r2SCAN+rVV10 gives Tl3NbS4 [I-43m] a density of 6.22 g/cm³ and a cohesive energy of 4.04 eV/atom.

In experiments on Mg3Sb2 (P-3m1), the band gap is 0.82 eV (α, 298 K). HSE06 with spin-orbit coupling predicts that alpha-magnesium antimonide has a calculated band gap of 0.5 eV.

r2SCAN+rVV10, without spin-orbit coupling, averaged at 300 K, over all directions predicts that RbCuThTe3 [Cmcm] has a mean hole mass of 0.75 mₑ.

r2SCAN gives the (01-18) surface of Ca3MgTe4 [R-3m] a surface energy of 0.3 J/m2.